Simulation summary

Q: What does DFT-PBE give for HfVO$_4$ [No. 4] (+1% biaxial strain parallel to (010))?
A: The volume is 11.5 Å³/atom.

Q: What does DFT (LDA) give for Ba$_2$BiTaO$_6$ [No. 87] (-1.2% uniaxial deformation along [001])?
A: The volume is 15.0 Å³/atom.